Q: What does DFT (PBEsol) give for AlNb4C2As (11-20) (space group P-6m2) (4.8 Å thick film)?
A: The surface energy γ is 2.59 J/m^2.

Q: What does HSE06 hybrid DFT give for Ga3Sr2 (space group Fdd2)?
A: The calculated E_g is 0.00 eV.

Task: estimate the DFT (PBEsol) result for an atomically thin sheet of ZnSr2O2I2 (space group I4/mmm) (3L).
Answer: valence band maximum below the vacuum level 5.21 eV

Task: estimate the r2SCAN meta-GGA result for Sn4NiLa2 (110) (space group Amm2) (4.8 Å thick film).
Answer: electronic DOS in a window of about ±0.2 eV centered on the Fermi energy 0.586 states/eV per atom

Q: What does r²SCAN+D3(BJ) give for a sheet of MgBrAt (space group C2/m) (2 layers)?
A: The effective mass of electrons is 0.24 m0.

Task: estimate the HSE06 hybrid DFT result for Li3OsO4 (space group C2/m) (remark: not the ground state).
Answer: net magnetic moment μ 0.38 Bohr magnetons per atom

Q: What does r2SCAN meta-GGA give for the Bi_Sn defect in GeSi3C3Sn (space group Pm) (substituted fraction x = 1/4)?
A: The ΔE_sub is 1.38 eV.

Q: What does HISS+SOC give for the (010) surface of Ag2CdSiS3Se (space group Cm) (3.9 Å film)?
A: The calculated E_g (direct) is 3.531 eV.

Task: estimate the r2SCAN meta-GGA result for the neutral Va_Ga defect (7-fold site) in Ga2Ba4O (space group P21/m) (28-atom supercell, elemental reference states).
Answer: defect formation energy 1.40 eV

Q: What does r2SCAN meta-GGA give for YLaO2Te (space group I4mm)?
A: The a is 4.024 Å and the unit cell dimension c is 12.85 Å.

Task: estimate the DFT (PBEsol) result for Ir3Ru (space group R-3m).
Answer: electronic DOS in a window of about ±0.2 eV centered on the Fermi energy 0.899 states/eV per atom and avg. Fermi velocity v_F 6.602 10⁵ m/s

Q: What does DFT (PBEsol) give for Ba2RhH5 (space group I4mm)?
A: The calculated E_g is 0.35 eV.

Q: What does EV93 give for a sheet of In2Ga2S3Se (space group Cm) (2 layers)?
A: The calculated E_g is 1.96 eV.

Task: estimate the HSE06 hybrid DFT result for the Ga_Al defect in AlPdPt2 (space group Fmmm) (substituted fraction x = 1/8).
Answer: ΔE_sub 0.88 eV

Task: estimate the r²SCAN+SOC result for the (100) surface of Ta3Mo5 (space group I4mm) (4.5 Å film).
Answer: work function Φ 4.55 eV

Task: estimate the r2SCAN meta-GGA result for Al2ScLa (110) (space group P4/mmm) (5.0 Å thick film).
Answer: average nearest-neighbor distance 3.011 Å, distance between the top and bottom atomic planes of the slab 3.228 Å and minimum atomic pair distance r_min 2.908 Å

Task: estimate the HSE06 hybrid DFT result for SnGaPb7 (space group P312).
Answer: electronic DOS in a window of about ±0.4 eV centered on the Fermi energy 0.406 states/eV per atom

Q: What does DFT (PBEsol) give for the Ra_Fr defect in ScFrSe2 (space group P63/mmc) (substituted fraction x = 1/8) (remark: doubtful)?
A: The total spin moment per cell is 0.263 μB and the largest local spin magnetic moment μ_spin is 0.021 μB.

Task: estimate the HSE06 hybrid DFT result for the Cd_Sn defect in Sn2Ni9W (space group P4/mmm) (substituted fraction x = 1/8).
Answer: electronic DOS in a window of about ±0.4 eV centered on the Fermi energy 0.511 states/eV per atom

Q: What does DFT (PBEsol) give for the Se_Cl defect in a sheet of OsO2Cl2 (substituted fraction x = 1/8) (remark: doubtful)?
A: The work function Φ is 6.63 eV.

Q: What does r²SCAN+D3(BJ)-ATM give for the neutral Kr_i defect in In2Sc6N (space group Fm-3m) (36-atom supercell, elemental reference states)?
A: The defect formation energy is 6.06 eV.

Task: estimate the r2SCAN meta-GGA result for the neutral Va_Ti defect in titanium monosilicide (TiSi) (space group Cmmm) (periodic cell with 32 atoms).
Answer: average outward displacement of the defect's nearest neighbors -0.057 Å and maximum host-atom displacement 0.132 Å

Q: What does HSE06 hybrid DFT give for the neutral As_i defect in GaIn4AsSb4 (space group R3m) (periodic cell with 30 atoms) (remark: doubtful: a missing or small moment may come from starting with too little spin, or none)?
A: The electronic DOS in a window of about ±0.4 eV centered on the Fermi energy is 0.097 states/eV per atom.

Task: estimate the DFT-LDA result for AuI (space group C2/m) (remark: doubtful).
Answer: hole effective mass m_h* harmonically averaged over directions 0.571 m0